First-principles data

| crystal | system | method | calculated band gap [eV] |
|---|---|---|---|
| ordered Hf0.5Zr0.5O2 | sheet, uniaxial strain of +2% in the sheet plane, transverse to the shortest primitive vector | HSE06@PBE | 6.43 |